Q: What does DFT (PBEsol) give for Zr₃HfS₈ [P1, triclinic]?
A: The hole mass (harmonic mean over directions) is 0.358 m_e, the highest zone-centre vibration of the computed cell is 377.7 cm⁻¹ and the energy of mixing from ZrS2 and HfS2 in the Pca21 structure is -0.030 meV/atom.

Task: estimate the DFT (PBEsol) result for ZnScInO₄ [R3m, rhombohedral].
Answer: hole mass (harmonic mean over directions) 1.902 m_e, shear modulus (Hill average) 53.63 GPa, Young's modulus (Hill average) 144.3 GPa, elastic constant C11 249.2 GPa and elastic constant C12 155.3 GPa

Q: What does DFT (PBEsol) give for Li₆Sb₂Se₃S₃ [P1, triclinic]?
A: The hole mass (harmonic mean over directions) is 1.121 m_e and the energy of mixing from Li3SbS3 and Li3SbSe3 in the R-3 structure is 4.425 meV/atom.

Q: What does DFT (PBE) give for Au₃NaK₂Sb₂ [R3̄m, rhombohedral] (remark: doubtful)?
A: The hole mass (harmonic mean over directions) is 0.356 m_e.

Task: estimate the DFT (LDA) result for a sheet of 1T-HfSe2 [P-3m1] (2 layers).
Answer: hole mass (harmonic mean over directions) 0.167 m_e

Task: estimate the TPSS result for WIn₃Al₃O₁₂ [R3, rhombohedral].
Answer: hole mass (harmonic mean over directions) 6.785 m_e

Q: What does DFT (PBE) give for Y₃LiS₃TeSe [P6̄, hexagonal]?
A: The hole mass (harmonic mean over directions) is 0.819 m_e, the highest zone-centre vibration of the computed cell is 436.1 cm⁻¹ and the energy of mixing from LiY3S3Se2 and LiY3S3Te2 in the P-62m structure is -2.894 meV/atom.

Q: What does rev-vdW-DF2 give for W₂S₃Se [Pmn2₁, orthorhombic]?
A: The hole mass (harmonic mean over directions) is 0.683 m_e.

Q: What does DFT (PBE) give for BaPbZrSnO6 [F-43m] (remark: doubtful)?
A: The hole mass (harmonic mean over directions) is 1.450 m_e.

Task: estimate the DFT (PBE) result for TiZrHfSiO₈ [Imm2, orthorhombic].
Answer: hole mass (harmonic mean over directions) 1.802 m_e

Q: What does DFT (PBEsol) give for Zn₅Se₄Te [R3m, rhombohedral]?
A: The hole mass (harmonic mean over directions) is 0.275 m_e.

Task: estimate the DFT (PBE) result for ZrCdY₂O₆ [P2₁/c, monoclinic] (remark: doubtful).
Answer: hole mass (harmonic mean over directions) 1.310 m_e

Q: What does r²SCAN+rVV10 give for an ultrathin sheet of Sn₄HfS₁₀ [C2/m, monoclinic] (1L nanosheet) (remark: doubtful: the k-mesh, or the interpolation on it, may be too coarse)?
A: The hole mass (harmonic mean over directions) is 0.386 m_e.

Q: What does PBEsol+D3(BJ) give for Ga₃AlIn₂N₆ [Cm, monoclinic]?
A: The hole mass (harmonic mean over directions) is 0.396 m_e and the energy of mixing from InGa2N3 and InAl2N3 in the Cm structure is -0.979 meV/atom.

Q: What does PBE+D3(BJ) give for an ultrathin sheet of Bi₂TeSe₂ [C2/m, monoclinic] (number of layers: 2)?
A: The hole mass (harmonic mean over directions) is 0.359 m_e.

Q: What does DFT (PBE) give for Zn₂Cd₃S₂Se₃ [Cm, monoclinic]?
A: The hole mass (harmonic mean over directions) is 0.233 m_e.